Computed values

## elementary step CH3NCHO* + O* → CH3NCO* + OH* on Cu(111)
harmonic transition-state theory on rev-vdW-DF2 results
remark: this method missed its lab check on barriers
200 °C forward rate constant per site at unit coverages, log10(k/s⁻¹): -1.7
300 °C forward rate constant per site at unit coverages, log10(k/s⁻¹): 0.9
400 °C forward rate constant per site at unit coverages, log10(k/s⁻¹): 2.8
log10 k_b (s⁻¹ per site, unit coverages) at 300 °C: 2.4